First-principles data

Calculations on Si-site C next to Si-site Ge (C_Si–Ge_Si) in alpha-quartz SiO2 [P3221] (charge -1, spin 1/2, about C1 symmetry, nucleus: O with 1 Si at 1.60 Å and 1 Ge at 1.81 Å, 1.81 Å from the atom with the most spin) with DFT-HSE06 (remark: this charge is never the stable one) yield a ¹⁷O principal hyperfine coupling constant (smallest in magnitude) of -52.4 MHz, a ¹⁷O HFC principal value Aii (second largest in magnitude) of -52.6 MHz, a ¹⁷O principal hyperfine coupling constant (largest in magnitude) of -70.5 MHz and a core contribution to the ¹⁷O Fermi contact term of 3.52 MHz.
With DFT-HSE06, we obtain for Hf-site Ti next to an O monovacancy (Ti_Hf–V_O) in monoclinic HfO2 (charge 0, spin 1, on the O site with 3 Hf at a mean 2.08 Å, about C1 symmetry, nucleus: O with 3 Hf at 2.05 to 2.10 Å, 3.65 Å from the atom with the most spin) a ¹⁷O principal hyperfine coupling constant (smallest in magnitude) of -2.65 MHz, a ¹⁷O HFC principal value Aii (second largest in magnitude) of -2.71 MHz, a ¹⁷O principal hyperfine coupling constant (largest in magnitude) of -6.54 MHz and a core contribution to the ¹⁷O Fermi contact term of 0.86 MHz.
Calculations on Ga-site Au (Au_Ga) in monoclinic indium gallium zinc oxide InGaZnO4 [P2/m] (Ga and Zn ordered in rows, charge +1, spin 1/2, about Cs symmetry, nucleus: O with 2 Zn at 2.00 Å, 1 Ga at 2.10 Å and 1 Au at 2.24 Å, with the most spin) with DFT-HSE06 yield a ¹⁷O principal hyperfine coupling constant (smallest in magnitude) of 25.2 MHz, a ¹⁷O HFC principal value Aii (second largest in magnitude) of 25.7 MHz, a ¹⁷O principal hyperfine coupling constant (largest in magnitude) of -236 MHz and a core contribution to the ¹⁷O Fermi contact term of 75.4 MHz.
With DFT-HSE06, we obtain for Al-site Mg next to an Al monovacancy (Mg_Al–V_Al) in alpha-Al2O3 (charge -1, spin 1/2, about C1 symmetry, nucleus: O with 3 Al at 1.82 to 1.94 Å and 1 Mg at 1.94 Å, 2.69 Å from the atom with the most spin) (remark: the ground state is unsure) a ¹⁷O principal hyperfine coupling constant (smallest in magnitude) of 0.16 MHz, a ¹⁷O HFC principal value Aii (second largest in magnitude) of 0.21 MHz, a ¹⁷O principal hyperfine coupling constant (largest in magnitude) of -9.47 MHz and a core contribution to the ¹⁷O Fermi contact term of 2.34 MHz.
With DFT-HSE06, we obtain for Zn-site Cu next to a Zn monovacancy (Cu_Zn–V_Zn) in B4 ZnO (charge -2, spin 1/2, about Cs symmetry, nucleus: O with 1 Cu at 1.82 Å and 2 Zn at 1.88 Å, 1.82 Å from the atom with the most spin) a ¹⁷O principal hyperfine coupling constant (smallest in magnitude) of -3.81 MHz, a ¹⁷O HFC principal value Aii (second largest in magnitude) of -4.54 MHz, a ¹⁷O principal hyperfine coupling constant (largest in magnitude) of -62.1 MHz and a core contribution to the ¹⁷O Fermi contact term of 15.8 MHz.
Calculations on an O monovacancy (V_O) in β-Ga2O3 (charge +1, spin 1/2, on the O site with 3 Ga at a mean 1.91 Å, about Cs symmetry, nucleus: O with 3 Ga at 1.85 to 1.90 Å, 3.47 Å from the atom with the most spin, mean of 2 alike) with DFT-HSE06 (remark: this charge is never the stable one) yield a ¹⁷O principal hyperfine coupling constant (smallest in magnitude) of -15.1 MHz, a ¹⁷O HFC principal value Aii (second largest in magnitude) of -15.2 MHz, a ¹⁷O principal hyperfine coupling constant (largest in magnitude) of -21.6 MHz and a core contribution to the ¹⁷O Fermi contact term of 1.25 MHz.
With DFT-HSE06, we obtain for an oxygen–silicon divacancy (V_O–V_Si) in hafnon (HfSiO4) (charge -3, spin 1/2, about Cs symmetry, nucleus: O with 1 Si at 1.63 Å and 2 Hf at 2.19 Å, 2.19 Å from the atom with the most spin) a ¹⁷O principal hyperfine coupling constant (smallest in magnitude) of -12.0 MHz, a ¹⁷O HFC principal value Aii (second largest in magnitude) of -13.1 MHz, a ¹⁷O principal hyperfine coupling constant (largest in magnitude) of -19.0 MHz and a core contribution to the ¹⁷O Fermi contact term of -0.47 MHz.